The (0001) face of C40 NbSi2 (space group P6222) (slab thickness = 10.9 Å) was studied in DFT-PBEsol, where its surface energy equals 2.5 J/m2.